DFT results

- rhombohedral Th<sub>2</sub>Sn<sub>3</sub>Bi<sub>3</sub> [R-3m], periodic 1/1 multilayer: DFT (PBEsol) volume 27.5 Å³ per atom
- WSeTe, freestanding sheet, parallel bilayer, Te-on-Se stacking: HSE06@PBE calculated smallest direct gap 1.560 eV
- trigonal NbMoCSi [P3m1]: r2SCAN meta-GGA density of states within about 0.4 eV of the Fermi level 0.584 states/eV per atom
- monoclinic Pd<sub>4</sub>SnPbGe<sub>2</sub> [Pm], periodic 1/1 multilayer: PET-OMat-S (machine-learned potential) elastic Debye temperature 231.5 K